[r2SCAN+rVV10] OH-terminated α-cristobalite SiO2(101), 4.9 single SiOH/nm², reaction O-Mn(EtCp)* + HCOOH → O-Mn(O2CH)* + EtCpH (co-reactant's ligand exchange; following O-H* + Mn(EtCp)2 → O-Mn(EtCp)* + EtCpH; the grafted Mn is bonded to one O and one OH of the surface), in-plane supercell area 1.63 nm²: ZPE contribution to the surface reaction barrier Ea, referenced to the adsorbed reactant = -0.10 eV, difference in zero-point energy between the transition state and the separated reactants = -0.10 eV, ZPE(adsorbed state before reaction) − ZPE(separated reactants) = 0.00 eV, change in zero-point energy from the separated reactants to the separated products = 0.02 eV
[r2SCAN+rVV10] Ge(100)-(2×1) saturated with coadsorbed OH and H (one of each per dimer, OH in a same-side arrangement along the row), etch step (*Ge)2(*GeH)Ge(OH) + HF(g) + H2O(g) → (*Ge)2GeF(OH) + *GeH2 + H2O(g) (HF breaking the Ge-Ge dimer bond, with H2O as the proton's relay), reactive Ge, pre-reaction bond lengths O 1.80, Ge 2.44, Ge 2.45, Ge 2.51 Å, 2.51 Å bond broken, 1.28 nm² supercell: zero-point contribution to the activation barrier measured from the adsorbed reactant = -0.08 eV, zero-point correction to the barrier measured from the separated reactants = 0.11 eV, zero-point correction ΔE_ZPE to the adsorption energy of the co-adsorbed reactant pair = 0.19 eV, ZPE(separated products) − ZPE(separated reactants) = 0.01 eV